| formula | symmetry | case | theory | remark | net spin moment [μB per atom] |
|---|---|---|---|---|---|
| NbRh | - | film, in (001) orientation,, ~11 Å thick, outermost Nb replaced by V | HSE06 | - | 0.44 |
| Mn2Ge | P63/mmc | (10-10) surface, 10.7 Å film | HISS | - | 2.52 |
| tetragonal MnFe2CoNi2 (110) | P4/mmm | 6.9 Å thick | PBEsol | - | 1.96 |
| Rh5Ni4 | I4/mmm | (001) surface, 7.3 Å film | HSE06 | doubtful | 1.14 |
| CaMnAsH | P4/nmm | (100) surface, 3.8 Å film | HSE06 | - | 0.97 |
| Cr2GaN | R3m | - | HSE06 | - | 1.19 |
| rhombohedral Co3PtAl4 | R3 | - | PBEsol | - | 0.09 |
| CrPd2O6 | C2/m | sheet, 2 layers | HISS | - | 0.22 |
| rhombohedral NbV3Te8 | R-3m | - | rVV10 | - | 0.28 |
| monoclinic Fe2Nb2O7 | C2/m | - | r2SCAN+rVV10 | - | 0.73 |
| tetragonal Mn4Co3Ni (100) | I4/mmm | 10.0 Å thick | r2SCAN | - | 2.45 |
| cubic manganese ditelluride (MnTe2) | Pa-3 | (001) surface, 12.6 Å thick | HSE06 | doubtful: the run may have ended in a false, metastable or unconverged electronic or spin state | 0.91 |
| rhombohedral BaMnF6 | R-3m | - | SOGGA11 | - | 0.38 |
| CoNi2 | - | (001) film, about 12 Å thick ({111} on the underlying cubic axes), with Pt for the outermost Ni | r2SCAN | - | 0.98 |
| tetragonal Fe4CoPt3 (100) | I4/mmm | 5.6 Å thick | HSE06 | doubtful: the cells may be in different spin or electronic states, so their differences needn't come from the stated change | 2.07 |
| cubic dimanganese arsenide (Mn2As) | F-43m | (110) surface, 7.7 Å thick | LDA | doubtful | 0.30 |
| Mn5Ga6 | Immm | (001) surface, 5.9 Å film | LDA+SOC | - | 1.45 |
| rhombohedral MgY2CoO6 (11-20) | R-3 | 5.4 Å thick | r2SCAN+rVV10 | - | 0.30 |
| trigonal TlCrVI6 (11-20) | P312 | 14.2 Å thick | PBEsol | - | 0.67 |
| orthorhombic FeCoSi (010) | Pnma | 7.4 Å thick | r2SCAN | - | 1.20 |
| triclinic CuV2F12 | P-1 | two-dimensional crystal, 2-layer slab | r2SCAN+D3(BJ)-ATM | - | 0.07 |
| FeCo4 | - | film, in (0001) orientation,, ~8 Å thick ({111} of the parent cubic lattice), outermost Co replaced by Pt | WC | - | 1.60 |
| orthorhombic LaPtNi4 | Cmmm | - | r2SCAN+rVV10 | - | 0.29 |
| MnCoPt2Ni2 | P2/m | (001) surface, 19.0 Å film | BEEF-vdW | - | 1.24 |
| FeCo2Pt | P4mm | (110) surface, 7.4 Å film | HSEsol | - | 1.89 |
| CuMnNiGeO6 | R3 | - | r2SCAN | not the ground state; doubtful | 0.60 |
| tetragonal HfTiCrIr | I4/mmm | - | PBEsol | - | 0.12 |
| monoclinic La2NiTiO6 | P21/c | - | WC | - | 0.20 |
| tetragonal U2Pt2In (100) | P42/mnm | 14.8 Å thick | PBEsol | doubtful | 0.57 |
| tetragonal IrRhCoAl3 | P4mm | - | PBEsol+SOC | - | 0.04 |
| orthorhombic MnFe5PtNi | Amm2 | - | PBEsol | - | 2.19 |
| trigonal Cu2FeAlO4 (10-10) | P-3m1 | 9.8 Å thick | HSE06 | - | 0.62 |